* YZrRu2 (P4/mmm), dilute Co solute: GGA-PBEsol E_sol(Co_Ru) 0.16 eV, ΔH_sol(Co on Ru site) at saturation 0.31 eV, relaxation volume of Co on the Ru site -1.9 Å^3